Computed values

amorphous phase of GeSe, reaction Ge-Se + H2 → Ge-H + H-Se of one molecule with one Ge-Se bond, at one 2.53 Å bond picked for a low transition state, with the attacked Ge bonded to 2 Se and 1 Ge, and the leaving Se to 2 Ge at an angle of 99° to the bond, with the molecule beside it, before it reacts
functional: r²SCAN+rVV10
remark: a learned potential made the glass
internuclear distance r between the attacked germanium and the leaving selenium: 2.54 angstrom
separation between the Ge under attack and the incoming molecule's attacking H: 5.47 angstrom
distance between the molecule's attacking and transferred hydrogen atoms: 0.75 angstrom
distance between the leaving-group selenium and the transferring hydrogen: 3.70 angstrom